DFT results

Within DFT (LDA), HfRuI6 in P-31m ((0001) biaxial strain, ε_∥ = +1.5%, ε_⊥ = 0) is found to have an E_strain of 1.464 meV/atom and an average of the two in-plane principal stresses (tension taken as positive) of 0.433 GPa.

Within DFT-r2SCAN, BaGa in R-3m (-3% strain applied along the [11-20] axis) is found to have an E_strain of 5.533 meV/atom and a σ (uniaxial, tension positive) of -1.591 GPa.

GaAl2N3 in P63mc (-0.5% equibiaxial strain in (0001)) was studied in SCAN+rVV10, where its E_strain equals 1.475 meV/atom and its average of the two in-plane principal stresses (tension taken as positive) equals -2.780 GPa.

Within DFT-PBEsol, MgB2C2 in Pnnm (+5.4% [010]/[001] shear strain) is found to have an E_strain of 5.296 meV/atom and a shear stress τ of 3.421 GPa.

Pb4SSe2Te in P4/mmm (-0.5% equibiaxial strain in (001)) was studied in AM05, where its E_strain equals 0.683 meV/atom and its average of the two in-plane principal stresses (tension taken as positive) equals -0.678 GPa.

Within DFT-PBEsol, GaAl2As3 in P3m1 (+2.4% biaxial strain in the (11-20) plane) is found to have an E_strain of 11.86 meV/atom and an average of the two in-plane principal stresses (tension taken as positive) of 3.395 GPa.

Within DFT-PBEsol, CdGaSbTe in R3m (+0.75% equibiaxial strain in (0001)) is found to have an E_strain of 0.827 meV/atom and an average of the two in-plane principal stresses (tension taken as positive) of 0.654 GPa.

Within DFT-r2SCAN, AlBAs2 in P-4m2 (+0.75% equibiaxial strain in (001)) is found to have an E_strain of 1.155 meV/atom and an average of the two in-plane principal stresses (tension taken as positive) of 1.348 GPa.

LaBi2O4Br in P4/mmm (+1.6% strain along [100], no Poisson relaxation) was studied in WC, where its E_strain equals 2.243 meV/atom and its σ (uniaxial, tension positive) equals 2.479 GPa.

Hg2Cd3S4Se in R3m ((0001) biaxial strain, ε_∥ = +3%, ε_⊥ = 0) was studied in PET-OMat-S (machine-learned potential), where its E_strain equals 16.37 meV/atom and its average of the two in-plane principal stresses (tension taken as positive) equals 3.009 GPa.

double perovskite barium zinc tungstate (+1.2% equibiaxial strain in (110)) was studied in PET-OMAD-S (machine-learned potential), where its E_strain equals 2.892 meV/atom and its average of the two in-plane principal stresses (tension taken as positive) equals 2.852 GPa.

MgZn2O3 in I-4m2 (-1% equibiaxial strain in (001)) was studied in MS1, where its E_strain equals 0.778 meV/atom and its average of the two in-plane principal stresses (tension taken as positive) equals -1.015 GPa.

NaBO2 (sodium metaborate) in Cmc21 (-1.5% strain applied along the [010] axis) was studied in DFT-r2SCAN, where its E_strain equals 0.493 meV/atom and its σ (uniaxial, tension positive) equals -0.783 GPa.

Within MS1, Mg2HfZrN4 in P2/m (+2.4% equibiaxial strain in (010)) is found to have an E_strain of 16.39 meV/atom and an average of the two in-plane principal stresses (tension taken as positive) of 9.871 GPa.

Within MACE-MPA-0 (machine-learned potential), TlSbTeO6 in P312 (-1% equibiaxial strain in (0001)) is found to have an E_strain of 2.428 meV/atom and an average of the two in-plane principal stresses (tension taken as positive) of -2.270 GPa.

TiPtSi in F-43m (+1% biaxial strain in the (001) plane, other dimensions held) was studied in AM05, where its E_strain equals 3.598 meV/atom and its average of the two in-plane principal stresses (tension taken as positive) equals 3.764 GPa.